First-principles data

gaseous GaFBr⁻, singlet, anion of: bromofluorogallium by ωB97X-D3(BJ) → zero-point energy 0.051 eV
gaseous Ni(EtCp)(OH), name: (ethylcyclopentadienyl)(hydroxo)nickel by ωB97X-D3(BJ) → zero-point energy 4.191 eV
gaseous NiCl2(NH3), name: amminedichloronickel by ωB97X-D3(BJ) → zero-point energy 1.116 eV, harmonic wavenumber of the highest-frequency mode 3620 cm⁻¹
gaseous InMe2F⁻, doublet, anion of: fluorodimethylindium by ωB97X-D3(BJ) → zero-point energy 1.919 eV
gaseous Rh(SiH3)(CO)3⁺, doublet, cation of: tricarbonyl(silyl)rhodium by ωB97X-D3(BJ) → zero-point energy 1.346 eV
gaseous AlH2(NMe3), name: dihydrido(trimethylamine)aluminium by ωB97X-D3(BJ) → zero-point energy 3.733 eV
gaseous AlH2(OH)⁻, doublet, anion of: dihydrido(hydroxo)aluminium by ωB97X-D3(BJ) (remark: the ion is at best metastable) → zero-point energy 0.669 eV, min. harmonic vib. freq. 198 cm⁻¹, harmonic wavenumber of the highest-frequency mode 3934 cm⁻¹
gaseous Bi(NH2)⁺, doublet, cation of: amidobismuth by ωB97X-D3(BJ) → zero-point energy 0.668 eV
gaseous LiMe, name: methyllithium by ωB97X-D3(BJ) → zero-point energy 0.911 eV, min. harmonic vib. freq. 444 cm⁻¹, harmonic wavenumber of the highest-frequency mode 3059 cm⁻¹
gaseous AlMe2(NEt2)⁻, doublet, anion of: (diethylamido)dimethylaluminium by ωB97X-D3(BJ) (remark: the ion is at best metastable) → zero-point energy 5.687 eV
gaseous AlH2(vinyl), name: dihydrido(vinyl)aluminium by ωB97X-D3(BJ) → zero-point energy 1.507 eV, min. harmonic vib. freq. 158 cm⁻¹, harmonic wavenumber of the highest-frequency mode 3197 cm⁻¹
gaseous Mg(SH), name: (sulfanyl)magnesium by ωB97X-D3(BJ) → zero-point energy 0.227 eV
gaseous ClOF⁺, doublet, cation of: fluorooxochlorine by ωB97X-D3(BJ) → zero-point energy 0.151 eV
gaseous OsO2F2⁺, doublet, cation of: difluorodioxoosmium by ωB97X-D3(BJ) → zero-point energy 0.311 eV, min. harmonic vib. freq. 184 cm⁻¹, harmonic wavenumber of the highest-frequency mode 1150 cm⁻¹
gaseous NbI4⁻, triplet, anion of: niobium tetraiodide by ωB97X-D3(BJ) → zero-point energy 0.069 eV, min. harmonic vib. freq. 32 cm⁻¹, harmonic wavenumber of the highest-frequency mode 249 cm⁻¹
gaseous Mg(OMe)⁻, singlet, anion of: methoxomagnesium by ωB97X-D3(BJ) → zero-point energy 1.077 eV, min. harmonic vib. freq. 46 cm⁻¹, harmonic wavenumber of the highest-frequency mode 2911 cm⁻¹
gaseous SiMe3(nBu), name: butyltrimethylsilane by ωB97X-D3(BJ) → zero-point energy 6.387 eV
gaseous WF6, name: tungsten hexafluoride by ωB97X-D3(BJ) → zero-point energy 0.400 eV, min. harmonic vib. freq. 139 cm⁻¹, harmonic wavenumber of the highest-frequency mode 787 cm⁻¹
gaseous TaCpCl4, name: tetrachloro(cyclopentadienyl)tantalum by ωB97X-D3(BJ) → zero-point energy 2.503 eV
gaseous ZrEtCl2⁻, singlet, rearranged, anion of: dichloro(ethyl)zirconium by ωB97X-D3(BJ) (remark: a ground state's spin is unsure) → zero-point energy 1.751 eV
gaseous CuCl(py)⁺, doublet, cation of: chloro(pyridine)copper by ωB97X-D3(BJ) → zero-point energy 2.535 eV
gaseous Ta(O)Me⁻, doublet, anion of: methyloxotantalum by ωB97X-D3(BJ) → zero-point energy 0.970 eV, min. harmonic vib. freq. 105 cm⁻¹, harmonic wavenumber of the highest-frequency mode 3110 cm⁻¹
gaseous GeH2(OH)2⁺, doublet, cation of: dihydroxygermane by ωB97X-D3(BJ) → zero-point energy 1.180 eV, min. harmonic vib. freq. 309 cm⁻¹, harmonic wavenumber of the highest-frequency mode 3740 cm⁻¹
gaseous AlH(nPr), name: hydrido(propyl)aluminium by ωB97X-D3(BJ) → zero-point energy 2.696 eV